First-principles data

| formula | space group | theory | lattice parameter a [Å] | c-axis length [Å] | calculated density [g/cm^3] | nearest-neighbor distance averaged over all atoms [Å] | average distance from Bi to its 3 nearest neighbors [Å] |
|---|---|---|---|---|---|---|---|
| BaCaBiH | P-6m2 | HSE06 | 5.263 | 4.926 | 5.444 | 2.751 | 3.039 |